DFT results

* Ga2AlBP4 (P-42m): HSE06 lowest optical phonon at the zone centre (negative if imaginary) 116.2 cm⁻¹
* trigonal ruthenium cobalt lead oxide (RuCoPbO6) (#149), at 8 GPa: r2SCAN lattice constant a 4.948 Å, lattice constant c 4.550 Å, density 7.971 g/cm³, mean distance to the nearest neighbour 1.905 Å, shortest distance from Co to its first shell of neighbours 1.863 Å, longest distance from Co to its first shell of neighbours 1.863 Å
* tetragonal ordered CdGe0.5Si0.5As2 (#82), at 1.5 GPa: HSE06 lattice constant a 5.912 Å, lattice constant c 11.04 Å, density 5.381 g/cm³, mean distance to the nearest neighbour 2.431 Å, shortest distance from Cd to its first shell of neighbours 2.628 Å, longest distance from Cd to its first shell of neighbours 2.634 Å
* tetragonal Mg-Nb-Pd compound Mg2NbPd3 (#123): LDA density of states within about 0.4 eV of the Fermi level 0.456 states/eV per atom
* tetragonal Pd-Pt-Sn compound Pd2PtSn (#123), biaxial ε∥ = -3%, (001) plane: PBEsol lowest optical phonon at the zone centre (negative if imaginary) 90.93 cm⁻¹
* monoclinic silver thallium tantalum oxide (AgTl2TaO4) (#8): r2SCAN (remark: doubtful) hole mass (harmonic mean over directions) 1.522 m_e
* Mo2TaVC2 (Cm), on the lattice of Ti2TaVC2: AM05 theoretical band gap 0.0 eV
* Heusler TiNi2Ga (#225): HSE06 lowest optical phonon at the zone centre (negative if imaginary) 92.68 cm⁻¹